Simulation summary

Calculations on PdFrO<sub>2</sub> [Cmcm] with HSE06 yield an average DOS within approximately ±0.4 eV of the Fermi level of 0.432 states/eV per atom.
With r²SCAN, we obtain for PdNiRh<sub>4</sub>La<sub>2</sub>B<sub>2</sub> [I4/mmm] an average DOS within approximately ±0.4 eV of the Fermi level of 0.225 states/eV per atom, a largest normal-mode wavenumber at the simulation cell's Brillouin-zone center of 575.7 cm-1 and a ΔE<sub>mix</sub> vs. P4/mmm LaRh<sub>2</sub>NiB and P4/mmm LaRh<sub>2</sub>PdB of -0.608 meV atom⁻¹.
With rev-vdW-DF2, we obtain for Ga<sub>3</sub>Hg<sub>3</sub>Sb<sub>2</sub>AsTe<sub>3</sub> [Cm] an average DOS within approximately ±0.4 eV of the Fermi level of 0.081 states/eV per atom.
Calculations on ordered HfPtZn<sub>0.25</sub>Hg<sub>0.75</sub> [P-1] with PBEsol yield an average DOS within approximately ±0.4 eV of the Fermi level of 0.393 states/eV per atom, a Voigt–Reuss–Hill shear modulus of 50.95 GPa, a modulus of elasticity (Hill average) of 138.9 GPa, a largest normal-mode wavenumber at the simulation cell's Brillouin-zone center of 198.9 cm-1, a ν (Hill average) of 0.363 and an isotropic aggregate V<sub>P</sub> of 3.781 km/s.